- CoSi2 (space group Fm-3m), off-center Zr on Co's site: r2SCAN relaxation volume V_rel calculated with a supercell of 192 lattice sites 17.2 Å^3, nearest defect atom–Si distance 2.47 angstrom, off-center displacement of the Zr defect atom 0.99 angstrom, Bader charge of the Zr defect atom 1.20 e
- wurtzite GaN (space group P63mc), platinum interstitial defect, lowest-energy configuration for each charge state: r2SCAN (remark: not checked against measurements) relaxation volume of the defect with charge 0 23.1 Å^3, biaxial strain coefficient of the formation energy, (001) plane, tensile strain positive, charge state q = 0 -478 meV/%, lowest slope of formation energy vs. tensile strain among defect orientations, uniaxial stress along [100], charge 0 -194 meV/%, highest slope of formation energy vs. tensile strain among defect orientations, uniaxial stress along [100], charge 0 -97 meV/%
- hcp Ru (space group P63/mmc), silicon at a substitutional site: PBEsol (remark: this method missed its lab check) relaxation volume -0.9 Å^3, rate of change of formation energy with (001) in-plane biaxial tensile strain 46 meV/%, slope of defect formation energy vs. axial tensile strain, uniaxial stress in the [100] direction 17 meV/%
- ordered Hf0.5Zr0.5O2 (space group Pc), substitutional scandium on the hafnium site, ordered alloy, ground-state structure in each charge state: DD-r²SCAN (remark: not checked against measurements) relaxation volume ΔV_rel of the -1 charge state, Fermi energy at the valence band edge 1.0 Å^3, relaxation volume of the defect with charge -1, electron chemical potential at the CBM -1.2 Å^3, dE_f/dε_∥ ((001) biaxial strain, tension positive, charge state -1, EF = E_VBM) -4 meV/%, strain derivative of the defect formation energy under uniaxial tension along [100], charge state -1, Fermi level at the VBM 24 meV/%
- zinc-blende SiGe (space group F-43m), Co on Si's site, an ordered alloy, in its lowest form at each charge: HSE06 (remark: not checked against measurements) relaxation volume ΔV_rel of the -1 charge state, Fermi energy at the valence band edge 0.9 Å^3, relaxation volume of the defect with charge -1, electron chemical potential at the CBM 3.8 Å^3, min. slope of formation energy vs. (001) biaxial tensile strain across orientational variants of the defect, q = -1, EF = VBM -14 meV/%, largest (most positive) strain derivative of the formation energy among defect orientations, (001) biaxial tension, charge state -1, Fermi level at the valence band maximum 8 meV/%, strain sensitivity of the defect formation energy under [110] uniaxial tensile stress, signed minimum over orientations (q = -1, Fermi level at VBM) -29 meV/%, max. dE_f/dε over orientations (uniaxial stress ∥ [110], tensile ε > 0, q = -1, EF = E_VBM) 36 meV/%
- β-NiAl, substitutional tin on the nickel site: PBEsol (remark: not checked against measurements) relaxation volume 14.8 Å^3, rate of change of formation energy with (001) in-plane biaxial tensile strain -111 meV/%, slope of defect formation energy vs. axial tensile strain, uniaxial stress in the [100] direction -34 meV/%
- 4H-SiC (space group P63mc), Co on Si's site, in its lowest form at each charge: HSEsol (remark: the spin is unsure; not checked against measurements) relaxation volume ΔV_rel of the -1 charge state, Fermi energy at the valence band edge 3.4 Å^3, relaxation volume of the defect with charge -1, electron chemical potential at the CBM 3.1 Å^3, dE_f/dε_∥ ((001) biaxial strain, tension positive, charge state -1, EF = E_VBM) -56 meV/%, strain sensitivity of the defect formation energy under [100] uniaxial tensile stress, signed minimum over orientations (q = -1, Fermi level at VBM) -28 meV/%, max. dE_f/dε over orientations (uniaxial stress ∥ [100], tensile ε > 0, q = -1, EF = E_VBM) -10 meV/%
- monoclinic ZrO2 (space group P21/c), Sn on Zr's site, in its lowest form at each charge: HSE06 (remark: not checked against measurements) relaxation volume of the defect with charge 0 -0.1 Å^3, biaxial strain coefficient of the formation energy, (001) plane, tensile strain positive, charge state q = 0 42 meV/%, formation energy change per unit tensile strain under [100] uniaxial stress, defect charge 0 4 meV/%
- CaF2 (space group Fm-3m), substitutional copper on the calcium site paired with a calcium-site vacancy, in the lowest-energy configuration along its migration path: r2SCAN (remark: a rival form or path lies close; an unsure charge correction; not checked against measurements) relaxation volume ΔV_rel of the -2 charge state, Fermi energy at the valence band edge 11.5 Å^3, relaxation volume of the defect with charge -2, electron chemical potential at the CBM -10.0 Å^3
- rock-salt ZrN (space group Fm-3m), substitutional silicon on the nitrogen site: RPBE (remark: not checked against measurements) relaxation volume 14.6 Å^3, rate of change of formation energy with (001) in-plane biaxial tensile strain -339 meV/%, slope of defect formation energy vs. axial tensile strain, uniaxial stress in the [100] direction -139 meV/%
- Al3Zr (space group I4/mmm), substitutional ruthenium on the aluminum site, Al sublattice 4d, Strukturbericht D0_23: r2SCAN relaxation volume V_rel calculated with a supercell of 200 lattice sites -2.1 Å^3, nearest defect atom–Al distance 2.74 angstrom, Bader charge of the Ru defect atom -2.46 e
- cubic In2O3, substitutional copper on the indium site, lowest-energy configuration for each charge state: r2SCAN (remark: not checked against measurements) relaxation volume ΔV_rel of the -1 charge state, Fermi energy at the valence band edge -3.3 Å^3, relaxation volume of the defect with charge -1, electron chemical potential at the CBM -8.7 Å^3
- NiSi (space group Pnma), interstitial O: r2SCAN relaxation volume V_rel calculated with a supercell of 192 lattice sites 11.9 Å^3, nearest defect atom–Si distance 1.64 angstrom, Bader charge of the O defect atom -1.47 e
- TiSi2 (space group Cmcm), P on Si's site, the 4c Si site whose nearest neighbor is Si at 2.51 Å: r2SCAN relaxation volume V_rel calculated with a supercell of 216 lattice sites 0.0 Å^3, nearest defect atom–Si distance 2.53 angstrom, Bader charge of the P defect atom -1.12 e
- InGaZnO4 (space group P2/m), substitutional silicon on the gallium site paired with an indium-site vacancy, cation-ordered structure, lowest-energy configuration for each charge state: HSE06 (remark: not checked against measurements) relaxation volume ΔV_rel of the -2 charge state, Fermi energy at the valence band edge -2.7 Å^3, relaxation volume of the defect with charge -2, electron chemical potential at the CBM -10.1 Å^3, dE_f/dε_∥ ((001) biaxial strain, tension positive, charge state -2, EF = E_VBM) 78 meV/%, strain derivative of the defect formation energy under uniaxial tension along [100], charge state -2, Fermi level at the VBM 19 meV/%
- wurtzite AlN (space group P63mc), Sr on Al's site, in its lowest form at each charge: HSE06 (remark: not checked against measurements) relaxation volume of the defect with charge 0 16.1 Å^3, biaxial strain coefficient of the formation energy, (001) plane, tensile strain positive, charge state q = 0 -342 meV/%, lowest slope of formation energy vs. tensile strain among defect orientations, uniaxial stress along [100], charge 0 -128 meV/%, highest slope of formation energy vs. tensile strain among defect orientations, uniaxial stress along [100], charge 0 -108 meV/%
- β-Si3N4, substitutional palladium on the silicon site, lowest-energy configuration for each charge state: r2SCAN (remark: the spin is unsure; not checked against measurements) relaxation volume ΔV_rel of the -1 charge state, Fermi energy at the valence band edge 12.0 Å^3, relaxation volume of the defect with charge -1, electron chemical potential at the CBM 9.7 Å^3
- Ni (space group Fm-3m), hafnium at a substitutional site: RPBE (remark: this method missed its lab check) relaxation volume 9.4 Å^3, rate of change of formation energy with (111) in-plane biaxial tensile strain -149 meV/%, slope of defect formation energy vs. axial tensile strain, uniaxial stress in the [100] direction -30 meV/%
- diamond (C), boron at a substitutional site paired with silicon at a substitutional site, lowest-energy configuration for each charge state: r2SCAN relaxation volume ΔV_rel of the +1 charge state, Fermi energy at the valence band edge 10.3 Å^3, relaxation volume of the defect with charge +1, electron chemical potential at the CBM 11.1 Å^3, dE_f/dε_∥ ((001) biaxial strain, tension positive, charge state +1, EF = E_VBM) -518 meV/%, strain sensitivity of the defect formation energy under [110] uniaxial tensile stress, signed minimum over orientations (q = +1, Fermi level at VBM) -312 meV/%, max. dE_f/dε over orientations (uniaxial stress ∥ [110], tensile ε > 0, q = +1, EF = E_VBM) -200 meV/%
- zircon (ZrSiO4), silicon-site vacancy, lowest-energy configuration for each charge state: HSE06 (remark: a doubtful state; not checked against measurements) relaxation volume ΔV_rel of the -1 charge state, Fermi energy at the valence band edge 4.9 Å^3, relaxation volume of the defect with charge -1, electron chemical potential at the CBM 0.5 Å^3
- Nb (space group Im-3m), Pd on Nb's site: r2SCAN (remark: the same calculation in PBEsol missed its lab check) relaxation volume -4.1 Å^3, rate of change of formation energy with (110) in-plane biaxial tensile strain 21 meV/%, slope of defect formation energy vs. axial tensile strain, uniaxial stress in the [100] direction 13 meV/%
- rutile GeO2, substitutional fluorine on the oxygen site paired with substitutional nitrogen on the oxygen site, lowest-energy configuration for each charge state: DD-r²SCAN (remark: not checked against measurements) relaxation volume of the defect with charge 0 3.4 Å^3, biaxial strain coefficient of the formation energy, (001) plane, tensile strain positive, charge state q = 0 -73 meV/%, formation energy change per unit tensile strain under [100] uniaxial stress, defect charge 0 -19 meV/%
- diamond cubic Si (space group Fd-3m), iron at a substitutional site, lowest-energy configuration for each charge state: HSE06 (remark: the spin is unsure) relaxation volume of the defect with charge 0 2.3 Å^3, lowest (most negative or least positive) strain derivative of the formation energy among defect orientations, (001) biaxial tension, q = 0 -41 meV/%, maximum dE_f/dε over defect orientations for biaxial tensile strain in the (001) plane, charge state 0 29 meV/%, lowest slope of formation energy vs. tensile strain among defect orientations, uniaxial stress along [110], charge 0 -33 meV/%, highest slope of formation energy vs. tensile strain among defect orientations, uniaxial stress along [110], charge 0 59 meV/%
- Au (space group Fm-3m), Pd on Au's site next to a vacancy of Au, in the lowest form on its migration path: PBEsol (remark: a rival form or path lies close; this method missed its lab check) relaxation volume -9.4 Å^3